SiO2 on a 4H-SiC(11-20) substrate, Si atom (bonded to 3 C at 1.82 to 1.84 Å; 2.1 Å from the defect's centre; 6.9 Å into the 4H-SiC from the interface) at a C vacancy (charge +2; 6.9 Å into the 4H-SiC from the interface) in a stack
functional: HSE06 ΔSCF
remark: atoms' shifts narrowly missed their lab check; one small model of the interface; the frozen core made Si's shifts 12% too large in test molecules
Si 2p core-level shift relative to the same atom in the defect-free structure: 1.17 eV

4H-carborundum, B atom occupying a C lattice site neighboring a P atom occupying a C lattice site, 4H polytype, charge 0, on the C site with 4 Si at 1.89 Å and the C site with 4 Si at 1.88 to 1.90 Å, atom: Si with 2 C at 1.86 to 1.87 Å, 1 B at 1.89 Å and 1 P at 2.15 Å, 1.9 Å from the defect
functional: r2SCAN ΔSCF
remark: such values missed their lab check; the frozen core may make Si's shifts 10 to 20% too large
Si 2p core-level shift relative to the same site in the perfect crystal: -0.80 eV
Si 2p core-level binding energy shift relative to the average over Si sites in the perfect crystal: -0.81 eV
initial-state Si 2p binding-energy shift with respect to the corresponding site in the pristine crystal: -0.65 eV
final-state term of the Si 2p CLS (referenced to the equivalent site in the defect-free bulk): -0.15 eV